DFT results

At the r²SCAN level, trigonal In₂Hf₃S₆ (P3̄1m) shows a ρ_calc of 5.95 g/cm3, an energy relative to the most stable decomposition products of 64 meV atom⁻¹, an E_coh of 5.20 eV per atom and a total DOS at the Fermi energy of 0.31 per eV per atom. At the r2SCAN+rVV10 level, rhombohedral RbSiF₅ (R3m) shows a net magnetic moment μ of 0.0 μB/atom. At the r2SCAN+rVV10 level, Cs2PtTe2 (C2/m) shows a formation enthalpy of -1.0 eV per atom. According to r2SCANh, triclinic Cu₁₆ZnGa₁₅Se₁₆S₁₅At (P1) has an average volume per atom of 20 Å3/atom. According to r2SCAN+U, monoclinic Ti₁₈Ta₂O₄₁ (C2) has a bulk modulus B of 199 GPa. At the r2SCAN+rVV10 level, the (001) surface of Ni11Ge3Se2 (I4/mmm) shows a work function Φ of 4.8 eV. According to r²SCAN, hexagonal YZrOs₄ (101̄0) (P6₃mc) has a work function Φ of 3.5 eV. At the r²SCAN level, tetragonal CaSm₂Gd₅N₈ (I4/mmm) (remark: 4f levels left out) shows a calculated bandgap energy of 0.0 eV. At the r²SCAN level, the (10-11) surface of (NH4)6K3Mg7Ru2F27 (P-3) (remark: may be polar) shows a surface energy per unit area of 0.8 J m-2. According to r2SCAN+rVV10, trigonal BaSn₂Te₂ (P3̄m1) has a rigidity modulus of 10 GPa and a Young's modulus of elasticity of 27 GPa. At the r2SCAN+rVV10 level, Cs2NaAlAs2 (Ibam) shows a formation enthalpy of -0.8 eV per atom. At the r2SCAN+rVV10 level, sulvanite-type copper niobium sulfide shows a rigidity modulus of 29 GPa and a Young's modulus of elasticity of 71 GPa. Experiment gives SrTeO3 (phase not stated) a density of 4.82 g/cm³. According to r²SCAN, monoclinic strontium tellurite (P2₁/c) has a ρ_calc of 5.09 g/cm3, an energy relative to the most stable decomposition products of -11 meV atom⁻¹ and an E_coh of 4.62 eV per atom. At the r2SCAN+U+rVV10 level, rhombohedral manganese(II) hexafluoroarsenate (R3̄) shows a ρ_calc of 3.89 g/cm3 and an energy relative to the most stable decomposition products of -54 meV atom⁻¹. According to HSE, orthorhombic Ca₂FeGaO₅ (Pnma) has a calculated minimum direct band gap of 3.33 eV, a ρ_calc of 4.28 g/cm3 and an energy relative to the most stable decomposition products of 1 meV atom⁻¹. According to r²SCAN, rhombohedral Ca₂Hf₇O₁₆ (R3̄) has a formation enthalpy of -3.7 eV per atom. According to r²SCAN, triclinic Bi₂₃RuO₃₇ (P1) has a rigidity modulus of 30 GPa and a Young's modulus of elasticity of 73 GPa. According to r²SCAN, TaCoB3 (Cmcm) has an average volume per atom of 9 Å3/atom. At the r2SCAN+rVV10 level, rhombohedral Sr₆Ga₂As₂Se₅ (R3̄m) shows a rigidity modulus of 33 GPa and a Young's modulus of elasticity of 81 GPa. In the lab, Cr2GeC (P63/mmc) shows a density of 6.9 g/cm³ (211 MAX phase). At the r²SCAN level, chromium germanium carbide MAX phase shows a ρ_calc of 6.57 g/cm3, an energy relative to the most stable decomposition products of -10 meV atom⁻¹, an E_coh of 4.66 eV per atom and a total DOS at the Fermi energy of 0.71 per eV per atom. According to HSE, rhombohedral SrLaScGeO₆ (R3) has a calculated minimum direct band gap of 6.31 eV. At the r²SCAN level, cubic lanthanum borate (P2₁3) shows a net magnetic moment μ of 0.0 μB/atom. According to r²SCAN, Ti30Nb6WN39 (P-31m) has a net magnetic moment μ of 0.0 μB/atom. When Ba2ZnS3 (Pnma) is measured, the density is 4.52 g/cm³ (orthorhombic, calculated from lattice parameters). At the r²SCAN level, orthorhombic Ba₂ZnS₃ (Pnma) shows a ρ_calc of 4.49 g/cm3, an energy relative to the most stable decomposition products of -16 meV atom⁻¹ and an E_coh of 4.36 eV per atom.